{"compound": "cesium lithium aluminum chloride (Cs2LiAlCl6)", "space_group": "Fm-3m", "method": "HSE", "theoretical lowest direct bandgap [eV]": 5.39}
{"compound": "KC2N3", "space_group": "P-62m", "system": "no spin", "method": "r²SCAN", "density [g/cm^3]": 2.17, "E_coh [eV per atom]": 5.31}